{"compound": "Ta4WAl3B", "space_group": "P-31m", "method": "DFT (PBE)", "magnetic moment per atom [Bohr magnetons per atom]": 0.00}
{"compound": "LuFeO3", "space_group": "R3c", "observed": "LuFeO3 (orthoferrite, Pnma): saturation moment per atom = 0.0108 μB (in a saturating field, weak ferromagnetic moment of canted antiferromagnet)", "method": "r2SCAN meta-GGA", "magnetic moment per atom [Bohr magnetons per atom]": 0.00}
{"compound": "TlInO2", "space_group": "Ima2", "method": "r2SCAN+rVV10", "magnetic moment per atom [Bohr magnetons per atom]": 0.00}
{"compound": "Co3Ni4Cu", "space_group": "I4/mmm", "method": "r2SCAN meta-GGA", "magnetic moment per atom [Bohr magnetons per atom]": 1.06}
{"compound": "SrEu(CO3)2", "space_group": "R3m", "method": "r2SCAN meta-GGA", "remark": "the magnetic order is undecided", "magnetic moment per atom [Bohr magnetons per atom]": 0.70}
{"compound": "ZrTi3Sb2", "space_group": "P-3m1", "method": "r2SCAN meta-GGA", "magnetic moment per atom [Bohr magnetons per atom]": 0.00}
{"compound": "SrBi2", "space_group": "P21/m", "method": "r2SCAN+rVV10", "magnetic moment per atom [Bohr magnetons per atom]": 0.00}
{"compound": "LaRh3Be2", "space_group": "P6/mmm", "method": "r2SCAN meta-GGA", "magnetic moment per atom [Bohr magnetons per atom]": 0.00}